Computed values

1. Mo$_2$N$_6$W (#6): r2SCAN formation enthalpy -0.4 eV per atom
2. In$_2$NbRuSn$_3$ (#113), no spin: r2SCAN formation enthalpy 0.0 eV per atom
3. AlB2-type chromium diboride: r2SCAN formation enthalpy -0.4 eV per atom [experimental value: formation enthalpy -31 kcal/mol, or -0.448 eV/atom (C32, hexagonal)]
4. YMnO2(BO3) (P212121): r2SCAN+U formation enthalpy -2.8 eV per atom
5. AlAu$_6$Si (#225): r2SCAN formation enthalpy 0.1 eV per atom
6. Cr$_2$GeO$_5$ (#15): r2SCAN formation enthalpy -2.2 eV per atom
7. LaNi2NO5 (P-1): r2SCAN+U formation enthalpy -1.7 eV per atom
8. Ge$_3$N$_4$Zn$_3$ (#3): r2SCAN formation enthalpy -0.2 eV per atom
9. CrP2O6 (I4/mmm): r2SCAN+U+rVV10 formation enthalpy -2.2 eV per atom
10. CrO$_3$Zn (#2): r2SCAN+U formation enthalpy -1.9 eV per atom
11. CS$_5$SrZr$_3$ (#14): r2SCAN formation enthalpy -1.8 eV per atom
12. Al$_3$FePd$_2$ (#164): r2SCAN formation enthalpy -0.7 eV per atom